Simulation summary

Within r2SCAN, CaAl3(BO3)4 in R32 is found to have a quadrupole coupling size (Al) of 4.01 MHz and a highest NQR line (Al) of 1.19 MHz.
ErCo3B2 in P6/mmm was studied in r2SCAN, where its quadrupole coupling size (B) equals 0.249 MHz and its highest NQR line (B) equals 0.125 MHz.
Within r2SCAN, Na₃VOS₃ in #62 is found to have a quadrupole coupling size (O) of 0.237 MHz and a highest NQR line (O) of 0.068 MHz.
MoPt₂Cu in #47 was studied in r2SCAN, where its quadrupole coupling size (Cu) equals 7.05 MHz and its highest NQR line (Cu) equals 3.94 MHz.
Within r2SCAN+rVV10, Nb₃SI₄Br₃ in #156 is found to have a quadrupole coupling size (S) of 4.69 MHz, a highest NQR line (S) of 2.35 MHz, a field gradient Vzz (Br) of -13.1 ×10²¹ V/m², a field gradient's asymmetry (Br) of 0.49, a quadrupole coupling size (Br) of 97.5 MHz and a highest NQR line (Br) of 50.7 MHz.
Within r2SCAN+rVV10, KYMgBr₆ in #163 is found to have a quadrupole coupling size (Br) of 76.4 MHz and a highest NQR line (Br) of 38.7 MHz.
Within r2SCAN, Sr₆Ga₂RuO₁₂ in #12 is found to have a quadrupole coupling size (Ru) of 128 MHz and a highest NQR line (Ru) of 36.8 MHz.
Within r2SCAN, HfZrB₃ in #63 is found to have a quadrupole coupling size (Zr) of 16.7 MHz and a highest NQR line (Zr) of 5.01 MHz.
Within r2SCAN, Li2CaGeSe4 in I-42m is found to have a quadrupole coupling size (Ca) of 0.646 MHz, a highest NQR line (Ca) of 0.138 MHz, a field gradient Vzz (Ge) of 0.69 ×10²¹ V/m², a field gradient's asymmetry (Ge) of 0.00, a quadrupole coupling size (Ge) of 3.26 MHz and a highest NQR line (Ge) of 0.543 MHz.
ZrNbNi in #11 was studied in r2SCAN, where its quadrupole coupling size (Nb) equals 58.4 MHz, its highest NQR line (Nb) equals 9.61 MHz, its field gradient Vzz (Ni) equals 4.71 ×10²¹ V/m², its field gradient's asymmetry (Ni) equals 0.19, its quadrupole coupling size (Ni) equals 18.5 MHz and its highest NQR line (Ni) equals 9.29 MHz.
Within r2SCAN, Ba₂ScPd₄Sn₃ in #115 is found to have a quadrupole coupling size (Sc) of 21.6 MHz and a highest NQR line (Sc) of 4.64 MHz.
Within r2SCAN+rVV10, CsNaCeCl6 in P-31c is found to have a quadrupole coupling size (Cl) of 7.44 MHz and a highest NQR line (Cl) of 3.76 MHz.
Zr₆MnBi₂ in #189 was studied in r2SCAN, where its quadrupole coupling size (Bi) equals 61.9 MHz and its highest NQR line (Bi) equals 10.3 MHz.
LaAsP in P21/c was studied in r2SCAN, where its quadrupole coupling size (As) equals 198 MHz, its highest NQR line (As) equals 103 MHz, its field gradient Vzz (P) equals 10.4 ×10²¹ V/m² and its field gradient's asymmetry (P) equals 0.14.
Zr4CoZn in P4/mcc was studied in r2SCAN, where its quadrupole coupling size (Co) equals 22.4 MHz, its highest NQR line (Co) equals 4.81 MHz, its field gradient Vzz (Zn) equals 3.09 ×10²¹ V/m², its field gradient's asymmetry (Zn) equals 0.00, its quadrupole coupling size (Zn) equals 9.11 MHz and its highest NQR line (Zn) equals 2.73 MHz.
ScPt9Sb2 in P4/mmm was studied in r2SCAN, where its quadrupole coupling size (Sb) equals 34.7 MHz and its highest NQR line (Sb) equals 10.4 MHz.
Within r2SCAN, CeUSbN₂ in #107 is found to have a quadrupole coupling size (N) of 0.359 MHz and a highest NQR line (N) of 0.274 MHz.
Within r2SCAN, PaNi2H6 in P6/mmm is found to have a quadrupole coupling size (H) of 0.017 MHz and a highest NQR line (H) of 0.014 MHz.
RbBeCl₃ in #36 was studied in r2SCAN+rVV10, where its quadrupole coupling size (Be) equals 0.387 MHz and its highest NQR line (Be) equals 0.203 MHz.
Within r2SCAN, Nb₂MoB₂ in #127 is found to have a quadrupole coupling size (Mo) of 1.50 MHz, a highest NQR line (Mo) of 0.451 MHz, a field gradient Vzz (B) of -0.16 ×10²¹ V/m², a field gradient's asymmetry (B) of 0.00, a quadrupole coupling size (B) of 0.153 MHz and a highest NQR line (B) of 0.077 MHz.
bismuth scandate in #62 was studied in r2SCAN, where its quadrupole coupling size (Sc) equals 3.72 MHz and its highest NQR line (Sc) equals 0.754 MHz.
Within r2SCAN, AgZn2GaO4 in I-42m is found to have a quadrupole coupling size (O) of 2.84 MHz and a highest NQR line (O) of 0.838 MHz.
Within r2SCAN, LaCrAl₄ in #51 is found to have a quadrupole coupling size (Cr) of 9.54 MHz and a highest NQR line (Cr) of 4.79 MHz.
Within r2SCAN, Sc₂Au₆In in #12 is found to have a quadrupole coupling size (In) of 42.0 MHz and a highest NQR line (In) of 6.98 MHz.
Within r2SCAN, BaMg₂GeSi in #107 is found to have a quadrupole coupling size (Mg) of 1.33 MHz, a highest NQR line (Mg) of 0.371 MHz, a field gradient Vzz (Ge) of 11.1 ×10²¹ V/m², a field gradient's asymmetry (Ge) of 0.00, a quadrupole coupling size (Ge) of 52.4 MHz and a highest NQR line (Ge) of 8.74 MHz.
ZnMoF₅ in #15 was studied in r2SCAN+U, where its quadrupole coupling size (Mo) equals 3.33 MHz and its highest NQR line (Mo) equals 0.978 MHz.
Within r2SCAN, ScHfPSe in #160 is found to have a quadrupole coupling size (Hf) of 12.4 MHz, a highest NQR line (Hf) of 2.66 MHz, a field gradient Vzz (P) of 0.48 ×10²¹ V/m², a field gradient's asymmetry (P) of 0.00, a field gradient Vzz (Se) of 3.19 ×10²¹ V/m² and a field gradient's asymmetry (Se) of 0.00.
BiMnIn₂S₆ in #11 was studied in r2SCAN+rVV10, where its quadrupole coupling size (Mn) equals 18.8 MHz and its highest NQR line (Mn) equals 5.53 MHz.
Within r2SCAN+rVV10, RbBrCl6 in C2/m is found to have a quadrupole coupling size (Br) of 768 MHz and a highest NQR line (Br) of 384 MHz.
Ti₂Mn₂CoRhSi₂ in #115 was studied in r2SCAN, where its quadrupole coupling size (Co) equals 5.86 MHz, its highest NQR line (Co) equals 1.26 MHz, its field gradient Vzz (Rh) equals 1.07 ×10²¹ V/m², its field gradient's asymmetry (Rh) equals 0.00, its field gradient Vzz (Si) equals 0.29 ×10²¹ V/m² and its field gradient's asymmetry (Si) equals 0.93.
Within r2SCAN, Dy2Pd2In in P4/mbm is found to have a quadrupole coupling size (In) of 163 MHz and a highest NQR line (In) of 27.1 MHz.
Within r2SCAN, Zr₆Ti₁₂O in #166 is found to have a quadrupole coupling size (O) of 0.037 MHz and a highest NQR line (O) of 0.011 MHz.